{"formula": "P21/c La2Si2O7(001) on Fm-3m CaS(100)", "xc": "r²SCAN+rVV10 with HSE06 band edges", "band offset VBM(La2Si2O7) − VBM(CaS) [eV]": -1.77, "band offset CBM(La2Si2O7) − CBM(CaS) [eV]": 1.78}
{"formula": "Ta(110) (Im-3m) grown on InSe(0001) (R3m), lattice match 2", "xc": "r²SCAN+rVV10", "shortest nearest-neighbor distance across the interface [angstrom]": 2.52, "dipole potential step across the interface [eV]": -0.257}
{"formula": "monolayer ZrS2 on Au(110)", "xc": "r²SCAN+rVV10 with HSE06 band edges", "remark": "this method failed a lab check: a barrier's change between two contacts, against spectra", "φBn [eV]": 0.327, "φBp [eV]": 1.66}
{"formula": "BaBiO3(111) (C2/m) with a CsICl2(10-11) (R-3m) overlayer, lattice match 3", "xc": "r²SCAN+rVV10 with HSE06 band edges", "band offset VBM(CsICl2) − VBM(BaBiO3) [eV]": -1.34, "band offset CBM(CsICl2) − CBM(BaBiO3) [eV]": 1.28}
{"formula": "Nb2O5(100) (C2/c) grown on InSbS3(001) (Pnma)", "xc": "r²SCAN+rVV10", "work of interfacial separation [J/m^2]": 0.437, "shortest nearest-neighbor distance across the interface [angstrom]": 2.26, "dipole potential step across the interface [eV]": 0.222}
{"formula": "a-Ge2Sc2O7/4H-SiC interface", "xc": "r2SCAN", "remark": "a learned potential made the glass", "density ρ of the insulating film [g/cm^3]": 3.80, "optical dielectric constant of the insulator": 3.32}
{"formula": "Ag(111) (Fm-3m)/Gd2Sn2O7(110) (Fd-3m) interface", "xc": "r²SCAN+rVV10 with HSE06 band edges", "remark": "this method failed a lab check: a barrier's change between two metals on one substrate; 4f levels left out", "φBn [eV]": 1.74, "φBp [eV]": 2.81}
{"formula": "P42/mnm GeO2(110) on I-42d CuInSe2(101)", "xc": "r²SCAN+rVV10", "work of interfacial separation [J/m^2]": 0.839, "shortest nearest-neighbor distance across the interface [angstrom]": 2.26, "dipole potential step across the interface [eV]": 0.629}
{"formula": "TaW", "sg": "Fd-3m", "xc": "r2SCAN", "bulk modulus B0 [GPa]": 259}
{"formula": "a-Hf0.6Tb0.4O1.8/4H-SiC interface", "xc": "dielectric-dependent PBE0", "remark": "a learned potential made the glass; 4f levels left out", "calculated dielectric film band gap (Eg) [eV]": 6.01}
{"formula": "In(001) (I4/mmm)/NiSi3P4(100) (I-42m) interface", "xc": "r²SCAN+rVV10 with HSE06 band edges", "remark": "this method failed a lab check: a barrier's change between two metals on one substrate", "φBn [eV]": 0.551, "φBp [eV]": 0.362}
{"formula": "BiInO3(110) (Pna2_1) with a PbS(100) (Fm-3m) overlayer", "xc": "r²SCAN+rVV10 with HSE06 band edges", "band offset VBM(PbS) − VBM(BiInO3) [eV]": 2.24, "band offset CBM(PbS) − CBM(BiInO3) [eV]": -1.16}
{"formula": "WSe2(0001) (P6_3/mmc) with a SrMg2Sb2(0001) (P-3m1) overlayer", "xc": "r²SCAN+rVV10 with HSE06 band edges", "band offset VBM(SrMg2Sb2) − VBM(WSe2) [eV]": 0.784, "band offset CBM(SrMg2Sb2) − CBM(WSe2) [eV]": 0.664}
{"formula": "Pm-3m Cu3Au(100) on Pna21 CdP2(100)", "xc": "r²SCAN+rVV10", "remark": "this method failed a lab check: work of separation", "work of interfacial separation [J/m^2]": 1.79}
{"formula": "P-3m1 HfTe2(0001) on Fm-3m Au(111), fit 2", "xc": "r²SCAN+rVV10", "work of interfacial separation [J/m^2]": 0.742, "shortest nearest-neighbor distance across the interface [angstrom]": 2.81, "work function of HfTe2 minus that of Au [eV]": -0.403}
{"formula": "Hf3NiSi3", "sg": "C2/m, no. 12", "xc": "r2SCAN", "volumetric mass density [g/cm^3]": 10.13, "signed distance to the hull of all other phases (positive above) [meV per atom]": -3, "E_coh per atom [eV per atom]": 6.28, "DOS at EF [per eV per atom]": 0.37}
{"formula": "YOF(0001) (R-3m) with a GeTe(111) (Fm-3m) overlayer", "xc": "r²SCAN+rVV10 with HSE06 band edges", "band offset VBM(GeTe) − VBM(YOF) [eV]": 3.18, "band offset CBM(GeTe) − CBM(YOF) [eV]": -3.20}
{"formula": "NaH3Se2O6", "sg": "P21/c", "measured": "optical gap 4.95 eV (α, single crystal, 293 K, optical absorption edge)", "xc": "HSE06", "calculated VBM–CBM gap [eV]": 5.77}
{"formula": "VIr3(111) (Pm-3m)/Sr3P2O8(0001) (R-3m) interface", "xc": "r²SCAN+rVV10 with HSE06 band edges", "remark": "this method failed a lab check: a barrier's change between two metals on one substrate", "φBn [eV]": 3.65, "φBp [eV]": 3.88}
{"formula": "Ar(100) (Fm-3m) grown on Ca4As2O(001) (I4/mmm)", "xc": "r²SCAN+rVV10", "work of interfacial separation [J/m^2]": 0.142, "shortest nearest-neighbor distance across the interface [angstrom]": 3.67, "dipole potential step across the interface [eV]": -0.309}
{"formula": "Y3ScO6", "sg": "R-3, no. 148", "xc": "r2SCAN", "W_adh with Ag(001) (DFT, r²SCAN) [J/m^2]": 0.55, "r2SCAN wetting ratio with Ag(001)": 0.28}
{"formula": "Si2N2O(110) (Cmc2_1) grown on Ba2PCl(0001) (R-3m), lattice match 2", "xc": "r²SCAN+rVV10", "work of interfacial separation [J/m^2]": 0.712, "shortest nearest-neighbor distance across the interface [angstrom]": 2.14, "dipole potential step across the interface [eV]": 0.756}
{"formula": "ScPO4(100) (zircon type)–Rh(111) interface", "xc": "r²SCAN+rVV10", "remark": "this method failed a lab check: a work of adhesion's change between two substrates", "work of separation (WoS) [J/m^2]": 0.830, "work of adhesion Wad (at most 2γ_metal) [J/m^2]": 0.832, "wetting angle θ [degrees]": 134}
{"formula": "Ag2BaSnSe4(010) (I222) with a RbYS2(0001) (R-3m) overlayer", "xc": "r²SCAN+rVV10 with HSE06 band edges", "band offset VBM(RbYS2) − VBM(Ag2BaSnSe4) [eV]": 0.600, "band offset CBM(RbYS2) − CBM(Ag2BaSnSe4) [eV]": 2.95}